First-principles data

Calculations on a neutral vacant Mo site (Vac_Mo) in tetragonal Ga6HfMo (space group P4/mmm) (cell size N_atoms = 32) with r2SCAN yield an average displacement of first-nearest-neighbor atoms away from the defect site of -0.051 angstrom and a maximum host-atom displacement of 0.122 angstrom.